PET-OMat-S (machine-learned potential) gives MgZn3O4 (space group Pm, monoclinic) a configurational energy (Pc ordering taken as zero) of -0.093 meV/atom.